| formula | system | functional | remark | result |
|---|---|---|---|---|
| gaseous tin tetrafluoride (SnF4) | F atom (bonded to Sn; one of 4 alike), gas phase, single molecule | HSE06 ΔSCF on r2SCAN+rVV10 geometries | - | EB(F 1s) (E_vac = 0, calibrated to one experimental line) 692.90 eV; ΔBE(F 1s) vs. F bonded to H in HF(g) -1.41 eV |
| amorphous HfO2 with 6.7 OH per nm² | F atom (in C5HF6O2; bonded to C; one of 6 alike) of reacted hexafluoroacetylacetone (enol) (split into C5HF6O2 (on Hf) and H (on O)), coverage 0.84 per nm² | r2SCAN ΔSCF on r2SCAN+rVV10 geometries | its lab check passed, but had no case like this; one small patch, and a learned potential made the glass; other products may be lower | F 1s core ionization energy (relative to the vacuum level of the surface with no adsorbate, calibrated using one experimental peak) 692.73 eV |
| bare amorphous InGaZnO4 | F atom (bonded to C; F-C 1.33 Å; one of 3 alike) of intact adsorbed hexafluoroacetylacetone (enol), coverage 0.86 per nm² | r2SCAN ΔSCF on r2SCAN+rVV10 geometries | its lab check passed, but had no case like this; one small patch, and a learned potential made the glass; at best metastable, as a reacted form is lower; a bond of the surface opens | F 1s core ionization energy (relative to the vacuum level of the surface with no adsorbate, calibrated using one experimental peak) 694.15 eV |
| bare NiSi(010), in the setting Pnma, whose b is the shortest axis | F atom (bonded to Mo, and to Si of the surface; one of 2 alike) of intact adsorbed MoF6, coverage 0.89 per nm² | PBEsol ΔSCF on r2SCAN+rVV10 geometries | its lab check passed, but had no case like this; the thin slab distorts; the surface is metastable, as it has a lower form; partly dissociated, with a bond stretched by over 18%; at best metastable, as a reacted form is lower | F 1s XPS peak position on a Fermi-referenced binding-energy scale calibrated with one measured line 686.00 eV |
| a-HfO₂/a-SiO₂ between TiN(001) electrodes with 1.7 extra O atoms per nm² | added F atom (bonded to 1 Ti at 1.98 Å and 1 Hf at 2.14 Å with an angle of 103°; 1.8 Å into the amorphous HfO2 from the electrode's outer plane) at interstitial F (1.8 Å into the amorphous HfO2 from the electrode's outer plane) in a stack | r2SCAN ΔSCF | atoms' shifts narrowly missed their lab check; one small model of the interface; includes a wider rearrangement of the stack; the oxide's binding energies are probably too high | Fermi-level-referenced F 1s binding energy (calibrated with one measured line) 684.97 eV |
| clean RuAl(110) | F atom (in F5Mo; bonded to Mo, and to Ru of the surface) of reacted MoF6 (split into F5Mo (on Al and Ru) and F (on Al and Ru)), adsorbed at a surface density of 1.00 × 10¹⁴ per cm² | r2SCAN ΔSCF on r2SCAN+rVV10 geometries | its lab check passed, but had no case like this; other products may be lower | F 1s XPS peak position on a Fermi-referenced binding-energy scale calibrated with one measured line 684.31 eV |
| (2×1)-reconstructed Si(100) surface with each dimer atom capped by one Cl | F atom (in CF2; bonded to C; one of 2 alike) of reacted CF2 (inserted into a surface Si-Si bond), adsorbed at a surface density of 0.85 × 10¹⁴ per cm² | PBEsol ΔSCF on r2SCAN+rVV10 geometries | other products may be lower | F 1s core ionization energy (relative to the vacuum level of the surface with no adsorbate, calibrated using one experimental peak) 691.41 eV |
| clean Si-Co-Si trilayer-terminated CoSi₂(111) | F atom (bonded to Si of the surface; one of 3 alike) of reacted SF4 (split into FS (on Co and Si) and 3 × F (on Si)), adsorbed at a surface density of 0.91 × 10¹⁴ per cm² | PBEsol ΔSCF on r2SCAN+rVV10 geometries | its lab check passed, but had no case like this; other products may be lower | F 1s XPS peak position on a Fermi-referenced binding-energy scale calibrated with one measured line 684.86 eV |
| amorphous Al₂O₃ with a surface OH density of 7.2 nm⁻² | F atom (in ClF; bonded to Cl) of reacted ClF3 (split into ClFO (with O from the slab, with no bond to the surface) and 2 × F (on Al)), adsorbed at a surface density of 0.90 × 10¹⁴ per cm² | r2SCAN ΔSCF on r2SCAN+rVV10 geometries | its lab check passed, but had no case like this; one small patch, and a learned potential made the glass; the surface is metastable, as it has a lower form; other products may be lower; less sure, as electrons probably drifted into a level that the hole pulls down | F 1s core ionization energy (relative to the vacuum level of the surface with no adsorbate, calibrated using one experimental peak) 690.75 eV |
| (101)-oriented α-cristobalite SiO₂ with 4.9 × 10¹⁴ surface F atoms/cm² | surface F atom (bonded to Si; 0.5 Å below the surface's top heavy atom; one of 4 alike) | r2SCAN ΔSCF on r2SCAN+rVV10 geometries | its lab check passed, but had no case like this | EB(F 1s) (E_vac = 0, calibrated to one experimental line) 693.37 eV |
| amorphous InGaZnO₄ with an amorphous HfO₂ overlayer | added F atom (bonded to 1 Zn at 2.00 Å, 1 Ga at 2.13 Å and 1 Hf at 2.30 Å; 0.8 Å into the amorphous InGaZnO4 from the interface) at an O vacancy with added F (charge +1; 0.8 Å into the amorphous InGaZnO4 from the interface) in a stack | PBEsol ΔSCF on HSE06 geometries | atoms' shifts narrowly missed their lab check; one small model of the interface; includes a wider rearrangement of the stack; atoms move off their sites | ECL(F 1s) − E_VBM(a-InGaZnO₄) on a binding-energy scale calibrated to one measured line 683.40 eV |
| anatase TiO₂(001) hydroxylated to 4.7 terminal OH groups/nm² | F atom (in F5Mo; bonded to Mo, and to Ti of the surface; F-Mo 1.99 Å, F-surface Ti 2.12 Å) of reacted MoF6 (split into F5MoO (with O from the slab, on Ti) and F (on Ti)), adsorbed at a surface density of 0.78 × 10¹⁴ per cm² | r2SCAN ΔSCF on r2SCAN+rVV10 geometries | its lab check passed, but had no case like this; the real surface's full reconstruction is left out; other products may be lower | F 1s core ionization energy (relative to the vacuum level of the surface with no adsorbate, calibrated using one experimental peak) 691.59 eV |
| fluorinated wurtzite ZnO(10-10), with 11.9 F per nm² | surface F atom (bonded to 2 Zn; level with the surface's top heavy atom; one of 4 alike) | PBEsol ΔSCF on r2SCAN+rVV10 geometries | its lab check passed, but had no case like this; the surface is metastable, as it has a lower form | EB(F 1s) (E_vac = 0, calibrated to one experimental line) 690.63 eV |
| clean (0001) surface of ruthenium | F atom (bonded to C; F-C 1.35 Å; one of 3 alike) of intact adsorbed hexafluoroacetylacetone (enol), adsorbed at a surface density of 0.99 × 10¹⁴ per cm² | RPBE ΔSCF on r2SCAN+rVV10 geometries | its lab check passed, but had no case like this | F 1s XPS peak position on a Fermi-referenced binding-energy scale calibrated with one measured line 687.09 eV |
| bare Cu(111) | F atom (bonded to Al, and to Cu of the surface) of intact adsorbed AlMe2F, coverage 1.14 per nm² | r2SCAN ΔSCF on r2SCAN+rVV10 geometries | its lab check passed, but had no case like this | F 1s XPS peak position on a Fermi-referenced binding-energy scale calibrated with one measured line 684.19 eV |
| gaseous molybdenum hexafluoride (MoF6) | F atom (bonded to Mo; one of 6 alike), gas phase, single molecule | PBEsol ΔSCF on r2SCAN+rVV10 geometries | its lab check passed, but lacked some of these elements | EB(F 1s) (E_vac = 0, calibrated to one experimental line) 693.10 eV; ΔBE(F 1s) vs. F bonded to H in HF(g) -1.21 eV |